MPB, on r2SCAN with the gap of HSE06 run on InAgSeS (I212121) finished: least pitch of two waveguides at 1310 nm = 1270 nm
DFT (r2SCAN) run on W2InCuO8 (C2/c) finished: formation energy = -2.00 eV per atom
hybrid DFT (HSE06) run on AgGeSiP3 (Cm) finished: calculated band gap = 0.32 eV
DFT (r2SCAN) run on Ca2BiO6As (Cmc21) finished: bulk modulus = 71 GPa
DFT (r2SCAN) run on NbTiBiO6 (P1) finished: lattice thermal conductivity in its best direction at 300 K by the Boltzmann equation in r2SCAN = 3.23 W/(m K)
DFT (r2SCAN) run on beta-tantalum oxide nitride (P21/c), (111) face finished: surface energy = 1.57 J/m²
DFT (r2SCAN) run on Rh2CuTe4 (C2/m) finished: shear modulus = 28 GPa, Young's modulus = 75 GPa
DFT (r2SCAN) run on MnBrF (Pmmn) finished: magnetic moment = 0.00 μB per atom
r2SCAN, Reuss's bound at 300 K run on ZnMg3Se4 (P-43m) finished: Reuss bulk modulus at 300 K by r2SCAN = 51.6 GPa
strained cells' levels (r2SCAN, without spin-orbit coupling) run on MgHgTeSe (R3m) finished: holes' deformation potential = 2.3 eV
r2SCAN+rVV10 run on InMg2AgSe4 (Cm), (201) face finished: surface energy = 0.58 J/m²
r2SCAN+rVV10 run on In2BiSb (I-42d), (101) surface finished: surface energy = 0.58 J/m²
strained cells' stresses (r2SCAN+rVV10) run on Ga2TeSe2 (I41md), temperature: 900, bands: hse06, carriers: electrons, doping: 19 finished: longitudinal modulus, as AMSET was given it = 55 GPa
DFT (r2SCAN) run on Ba2HoTaO6 (barium holmium tantalate) (I4/m), gap: HSE06, wavelength: 589, thickness: 500 (remark: 4f levels left out) finished: calculated Kane energy of the transition across the least direct gap = 0.00 eV
DFT (r2SCAN) run on Cs2SiAs2 (Ibam) finished: lattice thermal conductivity along a at 300 K by the Boltzmann equation in r2SCAN = 0.54 W/(m K), lattice thermal conductivity along b at 300 K by the Boltzmann equation in r2SCAN = 0.39 W/(m K), lattice thermal conductivity along c at 300 K by the Boltzmann equation in r2SCAN = 2.16 W/(m K), free path beyond which half of the heat is carried at 300 K by the Boltzmann equation in r2SCAN = 9.6 nm, mean lattice thermal conductivity with one isotope of each element at 300 K by the Boltzmann equation in r2SCAN = 1.04 W/(m K), share of the heat-carrying phonons' scattering that is by four-phonon collisions at 300 K by the Boltzmann equation in r2SCAN = 10.3 %
DFT (r2SCAN) run on AlHf2N MAX phase finished: density = 10.59 g/cm³, energy above competing phases = 34 meV/atom, states at Fermi level = 0.32 per eV per atom